compound, system, functional, mean Z* of Ho [e], mean Z* of Hf [e], mean Z* of O [e]
"Pca2₁ HfO2 with 12.5% Ho on cation sites, compensated by vacancies on 3.12% of O sites", "zero external stress, random alloy modelled by one Hf28Ho4O62 SQS", r2SCAN+rVV10, 3.93, 5.14, -2.57